First-principles data

| Crystal | Space group | System | Functional | Remark | Result |
|---|---|---|---|---|---|
| tetragonal Sr<sub>4</sub>SbPO | I4mm | p-type conduction | r2SCAN + spin-orbit coupling | - | 600 K Seebeck coefficient when doped to 1e+18 carriers per cubic centimeter 576 μV K⁻¹; 600 K Seebeck coefficient when doped to 1e+19 carriers per cubic centimeter 378 μV K⁻¹; 600 K Seebeck coefficient when doped to 1e+20 carriers per cubic centimeter 192 μV K⁻¹; 600 K Seebeck coefficient when doped to 1e+21 carriers per cubic centimeter 70 μV K⁻¹ |
| monoclinic TlHPO<sub>3</sub> | P2<sub>1</sub>/c | - | r2SCAN | - | Fröhlich polaron coupling constant for holes 7.98; average longitudinal optical (LO) phonon energy 30 meV |
| trigonal CuNi<sub>3</sub>Sr<sub>2</sub>Si<sub>2</sub> | P3m1 | - | r2SCAN | - | electrical resistivity at 300 K 11.0 micro-ohm cm |
| cubic Cs<sub>2</sub>SiF<sub>6</sub> | Fm-3m | - | r2SCAN | - | mean Cs on-site force constant 35 N/m; mean Si on-site force constant 626 N/m; mean F on-site force constant 169 N/m |
| orthorhombic InAgTeSe | I2<sub>1</sub>2<sub>1</sub>2<sub>1</sub> | - | r2SCAN+rVV10 | - | average frequency weighted by the Ag partial VDOS 74 cm^-1; average frequency weighted by the In partial VDOS 118 cm^-1; average frequency weighted by the Te partial VDOS 111 cm^-1; average frequency weighted by the Se partial VDOS 143 cm^-1 |
| BiScO4 | Cmmm | at 300 K | r2SCAN | - | 50% thermal conductivity accumulation frequency at 100 nm grain size 111 cm^-1; 90% thermal conductivity accumulation frequency at 100 nm grain size 277 cm^-1 |
| monoclinic FeCuAg<sub>2</sub>F<sub>7</sub> | C2/c | - | r2SCAN+U | - | one-dimensional rms displacement of Ag atoms at 298 K 0.156 Å; one-dimensional rms displacement of Cu atoms at 298 K 0.106 Å; one-dimensional rms displacement of Fe atoms at 298 K 0.091 Å; one-dimensional rms displacement of F atoms at 298 K 0.147 Å |
| AuSiP | R3m | - | r2SCAN + spin-orbit coupling | The undoped crystal's own electrons and holes change the coefficient by 10 μV/K or more up to 10¹⁹ per cm³ at 900 K, and the second set's often at heavier doping and lower temperature too. Those values hang on the gap, and on giving electrons and holes the same relaxation time. r2SCAN usually makes a gap too narrow. HSE06 gives these bands a gap of 1.34 eV | 600 K thermoelectric power (TEP) without doping -466 μV K⁻¹; 900 K thermoelectric power (TEP) without doping -304 μV K⁻¹ |